DFT results

DFT (PBE) gives LiAu₂SbI₆ in P4/m, tetragonal a volume of 38 Å³ per atom.

DFT (PBE) predicts that L12 PtNi₃ (constrained to the PtCu₃ lattice) (remark: without LO-TO splitting) has a highest zone-center phonon frequency of 210 cm⁻¹.